{"formula": "the reaction IrO(Cp)* → Ir(Cp)* + O* on Ir(100)", "xc": "harmonic transition-state theory on rev-vdW-DF2", "remark": "this method missed its lab check on barriers", "log10 of the backward rate constant in site⁻¹ s⁻¹ at 300 °C and unit coverages": 4.4}